{"compound": "Sc₂ZnAl₃", "space_group": "R-3m", "method": "DFT (LDA)", "calculated band gap [eV]": 0.00}
{"compound": "PtCu2", "space_group": "P-3m1", "system": "(10-10) surface, 9.2 Å film", "method": "HSE12s", "calculated band gap [eV]": 0.00}